Computed values

crystal	symmetry	system	functional	remark	result
orthorhombic Cs₂NNbO₂	Pnma, orthorhombic	-	r²SCAN+rVV10	-	calculated density 4.67 g cm⁻³; energy relative to competing phases 3 meV/atom; atomization energy per atom 5.10 eV atom⁻¹
2H-tungsten(IV) selenide	-	-	rev-vdW-DF2	-	magnetization M 0.00 μB/atom
monoclinic ordered Na₀.₅Li₀.₅BeF₃	C2/c, monoclinic	gap: G0W0, wavelength: 157, thickness: 500	an independent-particle absorption spectrum (r²SCAN, shifted to G0W0's gap)	-	calculated absorption onset relative to the band gap 0.04 eV; RI at 157 nm 1.35; Δn(157 nm) 0.003
monoclinic Ba₂F₂O₂	C2/m, monoclinic	-	r²SCAN	-	formation energy -3.12 eV atom⁻¹
trigonal Ga₇Li₅Pd₄Zn₂	P3̄m1, trigonal	-	PBEsol, quasi-harmonic to first order	-	average linear thermal expansion coefficient at 300 K (PBEsol) 20.1 ×10⁻⁶ K⁻¹; average Grüneisen parameter at 300 K (PBEsol) 1.96; isochoric thermal pressure coefficient at 300 K calculated with the PBEsol functional 5.32 MPa/K
monoclinic Au₂CdRb₂	C2/c, monoclinic	-	r²SCAN, from the Fermi surface	-	average plasma frequency ωp 3.30 eV
trigonal Ac₂Cu	P3̄m1, trigonal	-	PBE	-	magnetization M 0.00 μB/atom
tetragonal CsNaTe	P4/nmm, tetragonal	-	rev-vdW-DF2	-	formation energy -1.06 eV atom⁻¹
trigonal IOsTh	P3̄m1, trigonal	-	PBEsol	-	formation energy -0.65 eV atom⁻¹
orthorhombic tin(II) oxide (SnO)	Pmn2₁, orthorhombic	-	r²SCAN+rVV10	without LO-TO splitting	maximum zone-center phonon frequency (no LO-TO splitting) 527 cm⁻¹
orthorhombic Ag₂HgI₂S	Cmc2₁, orthorhombic	-	HSE06	-	calculated VBM–CBM gap 2.40 eV
rhombohedral BaCl₆Te	R3̄, rhombohedral	-	r²SCAN+rVV10	-	frequency of the highest optical mode at q = 0 neglecting LO–TO splitting 290 cm⁻¹; frequency of the most intense Raman mode in the 120–400 cm⁻¹ range 150 cm⁻¹; scattering efficiency S of the strongest band at Raman shifts from 120 to 400 cm⁻¹ 669.0 10⁻⁹ per cm and steradian; total Raman scattering efficiency in the 120–400 cm⁻¹ range (excluding LO modes) 1894.0 10⁻⁹ per cm and steradian; area of the dominant Raman band in the 120–400 cm⁻¹ window normalised to the whole-spectrum area 33 %
orthorhombic Ag₂Hg	Immm, orthorhombic	-	r²SCAN	-	formation energy 0.03 eV atom⁻¹
YCoIrB2	I-4m2	-	r²SCAN	-	magnetization M 0.00 μB/atom
trigonal Au₃RbS₂	P3̄m1, trigonal	-	r²SCAN	-	ε_elec from r2SCAN 5.94
cubic Be₂IrRu	Fm3̄m, cubic	-	PBE	-	magnetization M 0.00 μB/atom